DFT results

Fm-3m MgO(100) on P42/mnm FeGa3(001); r²SCAN+rVV10 with HSE06 band edges; valence band offset of the film with respect to the substrate -3.29 eV; conduction band offset of the film with respect to the substrate 2.48 eV